Task: estimate the scalar-relativistic r2SCAN result for an isolated pair of neutral Ar and In atoms (lowest electronic state found, classical scattering by the repulsive part of the potential, In striking Ar at rest, by laboratory energy) (remark: not checked against measurements).
Answer: nuclear stopping cross section (at 387 eV) 657 eV Å², nuclear stopping cross section (at 1162 eV) 1150 eV Å², nuclear stopping cross section (at 3874 eV) 2020 eV Å² and nuclear stopping cross section (at 11623 eV) 2960 eV Å²

Q: What does scalar-relativistic r2SCAN give for a pair of neutral F and Al atoms in vacuum (lowest electronic state found, classical scattering by the repulsive part of the potential, F striking Al at rest, by laboratory energy) (remark: not checked against measurements)?
A: The nuclear stopping cross section (at 170 eV) is 175 eV Å², the nuclear stopping cross section (at 511 eV) is 273 eV Å², the nuclear stopping cross section (at 1704 eV) is 375 eV Å² and the nuclear stopping cross section (at 5112 eV) is 447 eV Å².

Task: estimate the scalar-relativistic r2SCAN result for an isolated pair of neutral He and Si atoms (lowest electronic state found, classical scattering by the repulsive part of the potential, Si striking He at rest, by laboratory energy) (remark: not checked against measurements).
Answer: nuclear stopping cross section (at 802 eV) 194 eV Å², nuclear stopping cross section (at 2405 eV) 254 eV Å², nuclear stopping cross section (at 8017 eV) 253 eV Å² and nuclear stopping cross section (at 24050 eV) 217 eV Å²

Task: estimate the scalar-relativistic r2SCAN result for an isolated pair of neutral Cl and I atoms (lowest electronic state found, classical scattering by the repulsive part of the potential, Cl striking I at rest, by laboratory energy) (remark: not checked against measurements).
Answer: nuclear stopping cross section (at 128 eV) 205 eV Å², nuclear stopping cross section (at 384 eV) 368 eV Å², nuclear stopping cross section (at 1279 eV) 611 eV Å² and nuclear stopping cross section (at 3838 eV) 881 eV Å²

Q: What does scalar-relativistic r2SCAN give for an isolated pair of neutral Be and Br atoms (lowest electronic state found, classical scattering by the repulsive part of the potential, Be striking Br at rest, by laboratory energy) (remark: not checked against measurements)?
A: The nuclear stopping cross section (at 111 eV) is 44.3 eV Å², the nuclear stopping cross section (at 334 eV) is 67.4 eV Å², the nuclear stopping cross section (at 1113 eV) is 96.3 eV Å² and the nuclear stopping cross section (at 3338 eV) is 110 eV Å².

Q: What does scalar-relativistic r2SCAN give for the Zn–Zn pair (neutral atoms, isolated) (lowest electronic state found, classical scattering by the repulsive part of the potential, Zn striking Zn at rest, by laboratory energy) (remark: not checked against measurements)?
A: The nuclear stopping cross section (at 200 eV) is 362 eV Å², the nuclear stopping cross section (at 600 eV) is 684 eV Å², the nuclear stopping cross section (at 2000 eV) is 1220 eV Å² and the nuclear stopping cross section (at 6000 eV) is 1850 eV Å².

Task: estimate the scalar-relativistic r2SCAN result for a pair of neutral F and Tl atoms in vacuum (lowest electronic state found, classical scattering by the repulsive part of the potential, F striking Tl at rest, by laboratory energy) (remark: not checked against measurements).
Answer: nuclear stopping cross section (at 109 eV) 58.9 eV Å², nuclear stopping cross section (at 328 eV) 107 eV Å², nuclear stopping cross section (at 1093 eV) 184 eV Å² and nuclear stopping cross section (at 3279 eV) 269 eV Å²

Q: What does scalar-relativistic r2SCAN give for a pair of neutral In and Pt atoms in vacuum (lowest electronic state found, classical scattering by the repulsive part of the potential, In striking Pt at rest, by laboratory energy) (remark: not checked against measurements)?
A: The nuclear stopping cross section (at 159 eV) is 416 eV Å², the nuclear stopping cross section (at 477 eV) is 824 eV Å², the nuclear stopping cross section (at 1589 eV) is 1580 eV Å² and the nuclear stopping cross section (at 4766 eV) is 2680 eV Å².

Task: estimate the scalar-relativistic r2SCAN result for an isolated pair of neutral H and Ti atoms (lowest electronic state found, classical scattering by the repulsive part of the potential, Ti striking H at rest, by laboratory energy) (remark: not checked against measurements).
Answer: nuclear stopping cross section (at 4849 eV) 157 eV Å², nuclear stopping cross section (at 14546 eV) 209 eV Å², nuclear stopping cross section (at 48487 eV) 216 eV Å² and nuclear stopping cross section (at 145461 eV) 174 eV Å²

Q: What does scalar-relativistic r2SCAN give for an isolated pair of neutral O and Ta atoms (lowest electronic state found, classical scattering by the repulsive part of the potential, Ta striking O at rest, by laboratory energy) (remark: not checked against measurements)?
A: The nuclear stopping cross section (at 1231 eV) is 495 eV Å², the nuclear stopping cross section (at 3693 eV) is 944 eV Å², the nuclear stopping cross section (at 12310 eV) is 1670 eV Å² and the nuclear stopping cross section (at 36930 eV) is 2430 eV Å².

Task: estimate the scalar-relativistic r2SCAN result for a pair of neutral V and Tc atoms in vacuum (lowest electronic state found, classical scattering by the repulsive part of the potential, Tc striking V at rest, by laboratory energy) (remark: not checked against measurements).
Answer: nuclear stopping cross section (at 292 eV) 460 eV Å², nuclear stopping cross section (at 877 eV) 915 eV Å², nuclear stopping cross section (at 2922 eV) 1760 eV Å² and nuclear stopping cross section (at 8766 eV) 2720 eV Å²

Task: estimate the scalar-relativistic r2SCAN result for an isolated pair of neutral Ne and Ni atoms (lowest electronic state found, classical scattering by the repulsive part of the potential, Ni striking Ne at rest, by laboratory energy) (remark: not checked against measurements).
Answer: nuclear stopping cross section (at 391 eV) 371 eV Å², nuclear stopping cross section (at 1173 eV) 634 eV Å², nuclear stopping cross section (at 3909 eV) 1010 eV Å² and nuclear stopping cross section (at 11726 eV) 1410 eV Å²

Q: What does scalar-relativistic r2SCAN give for a pair of neutral Si and Ni atoms in vacuum (lowest electronic state found, classical scattering by the repulsive part of the potential, Si striking Ni at rest, by laboratory energy) (remark: not checked against measurements)?
A: The nuclear stopping cross section (at 148 eV) is 181 eV Å², the nuclear stopping cross section (at 444 eV) is 335 eV Å², the nuclear stopping cross section (at 1479 eV) is 558 eV Å² and the nuclear stopping cross section (at 4436 eV) is 776 eV Å².

Task: estimate the scalar-relativistic r2SCAN result for a pair of neutral V and Au atoms in vacuum (lowest electronic state found, classical scattering by the repulsive part of the potential, Au striking V at rest, by laboratory energy) (remark: not checked against measurements).
Answer: nuclear stopping cross section (at 487 eV) 687 eV Å², nuclear stopping cross section (at 1460 eV) 1320 eV Å², nuclear stopping cross section (at 4867 eV) 2510 eV Å² and nuclear stopping cross section (at 14600 eV) 4080 eV Å²

Task: estimate the scalar-relativistic r2SCAN result for a pair of neutral C and As atoms in vacuum (lowest electronic state found, classical scattering by the repulsive part of the potential, C striking As at rest, by laboratory energy) (remark: not checked against measurements).
Answer: nuclear stopping cross section (at 116 eV) 62.8 eV Å², nuclear stopping cross section (at 348 eV) 103 eV Å², nuclear stopping cross section (at 1160 eV) 159 eV Å² and nuclear stopping cross section (at 3481 eV) 200 eV Å²

Q: What does scalar-relativistic r2SCAN give for a pair of neutral Au and Tl atoms in vacuum (lowest electronic state found, classical scattering by the repulsive part of the potential, Tl striking Au at rest, by laboratory energy) (remark: not checked against measurements)?
A: The nuclear stopping cross section (at 204 eV) is 630 eV Å², the nuclear stopping cross section (at 611 eV) is 1260 eV Å², the nuclear stopping cross section (at 2038 eV) is 2460 eV Å² and the nuclear stopping cross section (at 6113 eV) is 4260 eV Å².

Task: estimate the scalar-relativistic r2SCAN result for a pair of neutral Na and Os atoms in vacuum (lowest electronic state found, classical scattering by the repulsive part of the potential, Na striking Os at rest, by laboratory energy) (remark: not checked against measurements).
Answer: nuclear stopping cross section (at 112 eV) 78.0 eV Å², nuclear stopping cross section (at 336 eV) 140 eV Å², nuclear stopping cross section (at 1121 eV) 241 eV Å² and nuclear stopping cross section (at 3363 eV) 362 eV Å²

Task: estimate the scalar-relativistic r2SCAN result for a pair of neutral S and Tl atoms in vacuum (lowest electronic state found, classical scattering by the repulsive part of the potential, S striking Tl at rest, by laboratory energy) (remark: not checked against measurements).
Answer: nuclear stopping cross section (at 116 eV) 118 eV Å², nuclear stopping cross section (at 347 eV) 219 eV Å², nuclear stopping cross section (at 1157 eV) 397 eV Å² and nuclear stopping cross section (at 3471 eV) 605 eV Å²

Q: What does scalar-relativistic r2SCAN give for a pair of neutral Y and Pb atoms in vacuum (lowest electronic state found, classical scattering by the repulsive part of the potential, Pb striking Y at rest, by laboratory energy) (remark: not checked against measurements)?
A: The nuclear stopping cross section (at 333 eV) is 811 eV Å², the nuclear stopping cross section (at 999 eV) is 1530 eV Å², the nuclear stopping cross section (at 3331 eV) is 2890 eV Å² and the nuclear stopping cross section (at 9992 eV) is 4760 eV Å².

Task: estimate the scalar-relativistic r2SCAN result for a pair of neutral Ar and Ga atoms in vacuum (lowest electronic state found, classical scattering by the repulsive part of the potential, Ga striking Ar at rest, by laboratory energy) (remark: not checked against measurements).
Answer: nuclear stopping cross section (at 275 eV) 455 eV Å², nuclear stopping cross section (at 824 eV) 773 eV Å², nuclear stopping cross section (at 2745 eV) 1310 eV Å² and nuclear stopping cross section (at 8236 eV) 1910 eV Å²

Task: estimate the scalar-relativistic r2SCAN result for an isolated pair of neutral Mn and Ge atoms (lowest electronic state found, classical scattering by the repulsive part of the potential, Ge striking Mn at rest, by laboratory energy) (remark: not checked against measurements).
Answer: nuclear stopping cross section (at 232 eV) 415 eV Å², nuclear stopping cross section (at 697 eV) 765 eV Å², nuclear stopping cross section (at 2322 eV) 1310 eV Å² and nuclear stopping cross section (at 6966 eV) 2010 eV Å²

Q: What does scalar-relativistic r2SCAN give for a pair of neutral Al and Tl atoms in vacuum (lowest electronic state found, classical scattering by the repulsive part of the potential, Al striking Tl at rest, by laboratory energy) (remark: not checked against measurements)?
A: The nuclear stopping cross section (at 113 eV) is 96.4 eV Å², the nuclear stopping cross section (at 340 eV) is 178 eV Å², the nuclear stopping cross section (at 1132 eV) is 307 eV Å² and the nuclear stopping cross section (at 3396 eV) is 461 eV Å².

Q: What does scalar-relativistic r2SCAN give for a pair of neutral He and As atoms in vacuum (lowest electronic state found, classical scattering by the repulsive part of the potential, He striking As at rest, by laboratory energy) (remark: not checked against measurements)?
A: The nuclear stopping cross section (at 105 eV) is 13.9 eV Å², the nuclear stopping cross section (at 316 eV) is 20.1 eV Å², the nuclear stopping cross section (at 1053 eV) is 25.0 eV Å² and the nuclear stopping cross section (at 3160 eV) is 27.1 eV Å².

Task: estimate the scalar-relativistic r2SCAN result for a pair of neutral He and Ir atoms in vacuum (lowest electronic state found, classical scattering by the repulsive part of the potential, Ir striking He at rest, by laboratory energy) (remark: not checked against measurements).
Answer: nuclear stopping cross section (at 4902 eV) 327 eV Å², nuclear stopping cross section (at 14707 eV) 533 eV Å², nuclear stopping cross section (at 49023 eV) 780 eV Å² and nuclear stopping cross section (at 147069 eV) 940 eV Å²

Q: What does scalar-relativistic r2SCAN give for a pair of neutral Cs and Au atoms in vacuum (lowest electronic state found, classical scattering by the repulsive part of the potential, Cs striking Au at rest, by laboratory energy) (remark: not checked against measurements)?
A: The nuclear stopping cross section (at 167 eV) is 474 eV Å², the nuclear stopping cross section (at 502 eV) is 947 eV Å², the nuclear stopping cross section (at 1675 eV) is 1860 eV Å² and the nuclear stopping cross section (at 5024 eV) is 3120 eV Å².

Q: What does scalar-relativistic r2SCAN give for an isolated pair of neutral Ca and Hf atoms (lowest electronic state found, classical scattering by the repulsive part of the potential, Hf striking Ca at rest, by laboratory energy) (remark: not checked against measurements)?
A: The nuclear stopping cross section (at 545 eV) is 693 eV Å², the nuclear stopping cross section (at 1636 eV) is 1280 eV Å², the nuclear stopping cross section (at 5454 eV) is 2330 eV Å² and the nuclear stopping cross section (at 16361 eV) is 3660 eV Å².

Task: estimate the scalar-relativistic r2SCAN result for a pair of neutral He and In atoms in vacuum (lowest electronic state found, classical scattering by the repulsive part of the potential, He striking In at rest, by laboratory energy) (remark: not checked against measurements).
Answer: nuclear stopping cross section (at 103 eV) 11.7 eV Å², nuclear stopping cross section (at 310 eV) 17.2 eV Å², nuclear stopping cross section (at 1035 eV) 23.7 eV Å² and nuclear stopping cross section (at 3105 eV) 26.2 eV Å²

Task: estimate the scalar-relativistic r2SCAN result for a pair of neutral He and Ba atoms in vacuum (lowest electronic state found, classical scattering by the repulsive part of the potential, He striking Ba at rest, by laboratory energy) (remark: not checked against measurements).
Answer: nuclear stopping cross section (at 103 eV) 11.5 eV Å², nuclear stopping cross section (at 309 eV) 17.1 eV Å², nuclear stopping cross section (at 1029 eV) 22.3 eV Å² and nuclear stopping cross section (at 3087 eV) 25.0 eV Å²

Task: estimate the scalar-relativistic r2SCAN result for an isolated pair of neutral Y and Te atoms (lowest electronic state found, classical scattering by the repulsive part of the potential, Te striking Y at rest, by laboratory energy) (remark: not checked against measurements).
Answer: nuclear stopping cross section (at 244 eV) 669 eV Å², nuclear stopping cross section (at 731 eV) 1230 eV Å², nuclear stopping cross section (at 2435 eV) 2220 eV Å² and nuclear stopping cross section (at 7306 eV) 3550 eV Å²

Task: estimate the scalar-relativistic r2SCAN result for a pair of neutral Na and W atoms in vacuum (lowest electronic state found, classical scattering by the repulsive part of the potential, Na striking W at rest, by laboratory energy) (remark: not checked against measurements).
Answer: nuclear stopping cross section (at 113 eV) 80.8 eV Å², nuclear stopping cross section (at 338 eV) 141 eV Å², nuclear stopping cross section (at 1125 eV) 242 eV Å² and nuclear stopping cross section (at 3375 eV) 365 eV Å²

Q: What does scalar-relativistic r2SCAN give for an isolated pair of neutral N and Pb atoms (lowest electronic state found, classical scattering by the repulsive part of the potential, Pb striking N at rest, by laboratory energy) (remark: not checked against measurements)?
A: The nuclear stopping cross section (at 1579 eV) is 598 eV Å², the nuclear stopping cross section (at 4738 eV) is 1070 eV Å², the nuclear stopping cross section (at 15793 eV) is 1800 eV Å² and the nuclear stopping cross section (at 47378 eV) is 2550 eV Å².

Task: estimate the scalar-relativistic r2SCAN result for a pair of neutral Cs and W atoms in vacuum (lowest electronic state found, classical scattering by the repulsive part of the potential, W striking Cs at rest, by laboratory energy) (remark: not checked against measurements).
Answer: nuclear stopping cross section (at 238 eV) 686 eV Å², nuclear stopping cross section (at 715 eV) 1330 eV Å², nuclear stopping cross section (at 2383 eV) 2520 eV Å² and nuclear stopping cross section (at 7150 eV) 4240 eV Å²